Simulation summary

Crystal & System & Method & Remark & Result \\
\hline
β-Si3N4(0001) with 6.0 NH2 and 6.0 NH per nm² & band of the rock of NH2 bonded to Mo (one mode per cell) at the reacting site after the step N-MoF5* + NH3 → N-MoF4(NH2)* + HF (earlier: MoF6 binds at N-H and loses F as HF; one surface proton had also moved), 1.5 nm² cell & DFT-PBEsol & not checked against measurements; the product may have lower forms & infrared band strength per cell for out-of-plane polarisation 20 km/mol \\
a-SiO$_2$ terminated by OH at an areal density of 4.1 nm⁻² & band of the wag of CH2 bonded to C and N (mixed with the umbrella of CH3 bonded to C; 3 modes per cell) at the reacting site after the step O-H* + Hf(NEtMe)4 → O-Hf(NEtMe)3* + HNEtMe, supercell cross-section 1.5 nm² & r²SCAN+rVV10 & not checked against measurements; one small patch, and a learned potential made the glass; the product may have lower forms & infrared band strength per cell for out-of-plane polarisation 9.8 km/mol \\
hydroxylated m-HfO$_2$(-111) with 2.3 terminal and 2.3 bridging OH groups per nm² & band of the skeletal bend at W bonded to five F and two O (mixed with the Hf-F stretch of F bonded to Hf and W; skeletal bend at Hf bonded to F and six O; the 2nd highest in wavenumber of 3 such; 3 modes per cell) at the reacting site after the step O-H* + WF6 → O-WF5* + HF, supercell cross-section 1.3 nm² & DFT-PBEsol & not checked against measurements; the product may have lower forms; less sure, as it couples to atoms that were held & infrared band strength per cell for out-of-plane polarisation 10 km/mol \\
Si(001)-(2×1):H surface (termination intact outside the sites involved) & band of the Si-Cl stretch of Cl bonded to Si (mixed with the motion of the slab's own bonds; 2 modes per cell) at the reacting site after the step SiH2Cl2(g) → SiH2Cl* + Cl* (at the two atoms of one dimer (bare Si and bare Si)), supercell cross-section 2.4 nm² & DFT-PBEsol & not checked against measurements; the product may have lower forms; rough, from few k-points & in-plane IR intensity per cell (x + y) 63 km/mol \\
4H-SiC(0001), with one H on each top Si atom & band of the Si-H stretch of SiH bonded to three C (the lower in wavenumber of 2 such; 2 modes per cell) at the reacting site after the step Si-H* + HfCl4 → Si-HfCl3* + HCl, 1.0 nm² cell & DFT-PBEsol & not checked against measurements; the product may have lower forms; rough, from few k-points & in-plane IR intensity per cell (x + y) 520 km/mol \\
hydroxylated α-Al2O3(0001), with 15.3 bridging OH per nm² & band of the antisymmetric C-H stretch of CH3 bonded to N (the lower in wavenumber of 2 such; 2 modes per cell) at the reacting site after the step O-H* + SiMe2(NMe2)2 → O-SiMe2(NMe2)* + HNMe2, 1.4 nm² cell & r²SCAN+rVV10 & not checked against measurements; the product may have lower forms & infrared band strength per cell for out-of-plane polarisation 18 km/mol \\
H-covered In0.5Ga0.5P(001)-2×2 & band of the wag of PH2 bonded to P (one mode per cell) at the reacting site after the step PH3(g) + H* → PH2* + H2(g) (at a surface P atom; with one H on each dimer), 1.3 nm² cell & DFT-PBEsol & not checked against measurements; the product may have lower forms; rough, from few k-points & in-plane IR intensity per cell (x + y) 1.8 km/mol \\
H-terminated Ge(100)-(2×1) (one H per dimer atom) & band of the bend of GeH bonded to three Ge (2 modes per cell) at the reacting site before the step Ge-H* + SiMe3(NMe2) → Ge-SiMe3* + HNMe2, supercell cross-section 1.3 nm² & rev-vdW-DF2 & not checked against measurements & infrared band strength per cell for out-of-plane polarisation 0.3 km/mol \\